Calculated properties

According to r2SCAN, GeO2 (No. 9) has an a-axis length of 5.128 angstrom, a lattice constant b of 8.882 angstrom, a lattice parameter c of 8.526 angstrom, a crystal density of 3.581 g/cc, a mean nearest-neighbour distance of 1.740 angstrom and a conventional-cell β of 91.83 deg. In experiments on GeO2 (tetragonal, P42/mnm), the density is 6.24 g/cm³.

At the PBEsol level, In4AlP4Sb (Imm2) (remark: doubtful: the gap is so narrow that the bands may be inverted) shows an effective mass of electrons of 0.05 m_0.

According to r2SCAN, the (100) Sc5Co surface (No. 12) (10.1-Å-thick slab) has a specific surface energy of 1.2 J/m2.

At the PBEsol level, Ru4RhNi3 (Imm2) shows a DOS near EF (about ±0.4 eV) of 1.335 states/eV per atom.